First-principles data

compound; symmetry; system; method; result
FeCoPtNi; Cm, monoclinic; -; DFT-PBE; "DOS near EF (about ±0.4 eV) 0.928 states/eV per atom; degree of spin polarisation around EF -47.53 %; maximum spin magnetic moment on a single atom 2.716 μB"
Zr3CN2; Immm, orthorhombic; (001) facet, 4.9 Å film; DFT-PBEsol; "mean nearest-neighbour (NN) spacing 2.230 Å; separation of the film's two opposite outermost atomic planes 3.099 Å; minimum distance between any two atoms 2.215 Å"